- substitutional Ir at the Sc site 2.6 Å below the Al/Sc-terminated Al₃Sc(111) surface: RPBE on rescaled rev-vdW-DF2 geometries (remark: the same calculation in rev-vdW-DF2 missed its lab check on pure metals) Ir_Sc defect formation energy with chemical potentials from solid Ir and solid Sc 0.57 eV, E_seg (vs. equivalent site 4.9 Å deep, negative when this site is preferred) -0.61 eV
- reaction Rh(hfac)(CO)2(g) + 2 CH3CH2OH(g) → Rh(s) + 2 CH2CO(g) + 3/2 C2H2(g) + 4 CO(g) + 6 HF(g), hfac: hexafluoroacetylacetonate: CCSD(T) with measured sublimation enthalpies ΔH_r at 298 K 5.21 eV
- a-InGaZnO (In:Ga:Zn = 2:1:2), Zn atom (bonded to 5 O; to 4 O without the defect; 3.10 Å from the defect) at an O vacancy holding two H (charge +2; as one H on metal and a hydroxyl; the missing O was bonded to 1 In, 1 Ga and 2 Zn; nearest metals Zn at 1.8 Å, Zn at 2.0 Å, Ga at 2.2 Å, In at 2.9 Å and Zn at 3.3 Å): LAK on r2SCAN geometries (remark: such values missed their lab check; a learned potential made the glass) C_Q(⁶⁷Zn) 26.0 MHz
- TiN(001)/HfO₂(010)/TiN(001) heterostructure with HfO₂ in the monoclinic phase, O atom (bonded to 2 Hf at 1.97 to 2.01 Å with an angle of 140°; 4.3 Å into the monoclinic HfO2(010) from the electrode's outer plane) in a stack: r2SCAN ΔSCF (remark: atoms' shifts narrowly missed their lab check; one small model of the interface; the stack has a lower, rebuilt form; the oxide's binding energies are probably too high) O 1s binding energy relative to the Fermi level, calibrated to one measured line 530.94 eV
- hydrogenated amorphous silicon-carbon alloy (a-SiC:H) with 42 at.% H (model composition Si₄₀C₄₄H₆₀), one Ne atom, diffusion bottleneck in one simulation cell, ring of 9 Si + 9 C, center 1.67 Å from the nearest unperturbed host atom, closest contact d(Ne–H) = 2.05 Å: transition-state theory on r2SCAN+rVV10 (remark: not checked against measurements; the glass is a bond-switching model; uncertain by an order of magnitude or more; a real film may be far more permeable) log10 permeability coefficient (mol m⁻¹ s⁻¹ Pa⁻¹) for that cell at 25 °C, dilute gas -29.4, log10 permeability coefficient (mol m⁻¹ s⁻¹ Pa⁻¹) for that cell at 200 °C, dilute gas -23.7, log10 permeability coefficient (mol m⁻¹ s⁻¹ Pa⁻¹) for that cell at 400 °C, dilute gas -20.7
- dissociation of CH₂CHC* into CHCHC* and H* on Si-terminated hexagonal MoSi₂(101̄1): optB88-vdW//rev-vdW-DF2 (remark: not checked against measurements) reaction energy with each species adsorbed separately -0.30 eV
- Al₃Pd₂ (P3̄m1), interstitial Cl atom (Clᵢ): r2SCAN + defect scattering theory (remark: not checked against measurements; a host atom left its site as it relaxed) orientationally averaged specific residual resistivity (dilute limit) 32.4 μΩ cm per at.%, dilute-limit defect resistivity per at.% for current along a 27.7 μΩ cm per at.%, residual resistivity increase per at.% of defects along [001], dilute limit 41.8 μΩ cm per at.%
- monoclinic (P21/c) Hf0.5Zr0.5O2 with Mg on 3.12% of the cation sites and compensating vacancies on 1.56% of the O sites, clamped to the polar phase's (111) plane at +2% biaxial strain, in its own lowest orientation, one quasi-random Zr16Hf15MgO63 cell: r2SCAN+rVV10 mean Z* of Mg 2.28 e, mean Z* of Hf 5.17 e, mean Z* of Zr 5.24 e, mean Z* of O -2.60 e
- Bi adatom on a freestanding 1T-phase PtS₂ monolayer: r2SCAN+rVV10 (remark: depends on the cell's size; not checked against measurements) formation energy in the neutral charge state (μ_Bi from bulk Bi) 1.73 eV
- the gas-phase ion-pair formation e⁻ + PCl2(OtBu) → PCl(OtBu)⁺ + Cl⁻ + e⁻: ωB97M-V//ωB97X-D3(BJ) (remark: not checked against measurements) thermochemical threshold E_th(0 K) 6.92 eV
- interstitial H in amorphous In-Zn-O with an In/Zn atomic ratio of 1/3, arithmetic mean of 5 sites, each with 2 In and 1 Zn adjacent to the hydroxyl group's O atom: HSE06 (remark: a learned potential made the glass; not checked against measurements) E_m,min for one proton hop to another O, q = +1 0.47 eV
- Me-amd adsorbed on Cu(111), Me-amd: N,N'-dimethylacetamidinate: rev-vdW-DF2 shortest N-Cu distance (adsorbate N, surface Cu) 1.96 angstrom, d_max(C-N) within the adsorbate 1.46 angstrom, length of the C–C bond in the adsorbed state 1.51 angstrom
- Ga/Ta-substituted SrTiO₃ in the perovskite structure (1 Ti-site Ga and 1 Ti-site Ta per 8 f.u.), most stable configuration found, fully relaxed, R3̄ symmetry, pseudocubic a ≤ b ≤ c: LDA (remark: not checked against measurements; functionals disagree on whether it's polar; omits the quantum motion that keeps real SrTiO3 non-polar; includes local shifts around the defects) ionic dipole moment per unit volume from formal charges 0.0 μC/cm2
- HfO₂ (Pca2₁), O-site N (N_O), charge +2, spin 1/2, on the O site with 3 Hf at a mean 2.10 Å, about C1 symmetry, nucleus: N with 1 O at 1.39 Å and 2 Hf at 2.10 to 2.20 Å, part of the defect and with the most spin: HSE06 (remark: the electron may be partly the host's own) ¹⁴N HFC principal value A_ii (lowest in magnitude) -8.83 MHz, intermediate-magnitude principal value of the ¹⁴N hyperfine tensor -10.9 MHz, ¹⁴N HFC tensor principal value of greatest magnitude 108 MHz, part of the ¹⁴N hyperfine constant a_iso due to core-electron spin polarization -39.3 MHz
- surface reaction CH₂OH_ads → CH₂_ads + OH_ads at the Al/Co-terminated (110) surface of CoAl: harmonic transition-state theory on RPBE//rev-vdW-DF2 log10(k_f/s⁻¹) at 200 °C 12.3, log10(k_f/s⁻¹) at 300 °C 12.4, log10(k_f/s⁻¹) at 400 °C 12.5, log10(k_rev/s⁻¹) at 300 °C, per site at unit coverages 4.7
- the gas-phase protolysis Ga(C2H5)3 + N2H4 → Ga(NH2NH)(C2H5)2 + C2H6: ωB97X-D3(BJ) reacting Ga-C bond length in reactant 1 1.98 angstrom, Ga-C Mayer BO (reacting bond, reactant 1) 1.01, Hirshfeld charge of Ga in the first reactant 0.50 e, H–N bond length (reacting bond, second reactant) 1.02 angstrom, Mayer bond order of the reacting H-N bond in the second reactant 0.99